First-principles data

crystal & space group & case & theory & result \\
\hline
Ba3ScTe5 & P63/mcm & - & HSE06 + SOC & electrical conductivity per relaxation time σ/τ of the undoped material at 300 K 150 ×10¹⁸ per Ω m s; electrical conductivity per relaxation time σ/τ of the undoped material at 600 K 150 ×10¹⁸ per Ω m s; electrical conductivity per relaxation time σ/τ of the undoped material at 900 K 150 ×10¹⁸ per Ω m s \\
MgTa2O6 & Pmn21 & - & r²SCAN & second-order elastic constant C44 93.5 GPa; second-order elastic constant C55 76.6 GPa; second-order elastic constant C66 70.7 GPa \\
rhombohedral SnP₂Se₃S₃ & R3 & T/K = 300 & r2SCAN+rVV10 & lattice thermal conductivity (kL) 3.3 W m-1 K-1; lattice contribution to thermal conductivity in the isotopically pure limit 3.4 W m-1 K-1; lattice thermal conductivity κL for 100 nm grains 1.9 W m-1 K-1; phonon thermal diffusivity 2.2 mm²/s; CV 1.49 MJ/(m³ K); heat-capacity-weighted mean anharmonic linewidth relative to frequency (%) 1.4 \\
monoclinic C₄H₃KN₂O₄ & C2/c & - & r2SCAN+rVV10 & F_vib including zero-point energy at 50 K 158 meV atom⁻¹; F_vib including zero-point energy at 100 K 156 meV atom⁻¹; F_vib including zero-point energy at 200 K 148 meV atom⁻¹; F_vib including zero-point energy at 298 K 135 meV atom⁻¹; F_vib including zero-point energy at 600 K 70 meV atom⁻¹; F_vib including zero-point energy at 1000 K -58 meV atom⁻¹ \\